Simulation summary

When rhombohedral Sr₂CN₂O (R-3m, #166) is calculated with MACE-MPA-0 (machine-learned potential), the elastic stiffness constant C44 is 10.68 GPa, the isotropic Poisson ratio (VRH) is 0.374, the polycrystalline longitudinal sound velocity is 5.015 km s⁻¹, the S-wave velocity of the polycrystalline material is 2.252 km s⁻¹ and the elastic Debye temperature θD is 291.4 K.
We ran LDA on hexagonal Sc₂SbBi (P6₃/mmc, #194) and found that its near-Fermi-level density of states (DOS, window half-width ≈ 0.2 eV) is 0.235 states/eV per atom.
When Ru2AlSi2 (P-3m1) (on the lattice of Co2AlSi2) is calculated with HSE, the near-Fermi-level density of states (DOS, window half-width ≈ 0.2 eV) is 0.360 states/eV per atom.
When triclinic Cd₂Ca₃Ba₅ (P1, #1) is calculated with GGA-PBEsol, the bulk modulus B0 is 14 GPa.